DFT results

With r2SCAN+rVV10 on r2SCAN geometries, we obtain for one impact of a neutral 50 eV Ar atom on rearranged form of amorphous SiO2 with F (incident along the normal, on a line that passes 0.81 Å from F at the top and 1.47 Å from Si 1.3 Å below the top, slab at 0 K) (remark: not checked against measurements; a longer run might end differently; one trajectory, not a mean; a learned potential made the glass) a ΔE_final of the relaxed Ar-holding slab and everything that left it, at rest, relative to the untouched slab plus free Ar of 2.96 eV.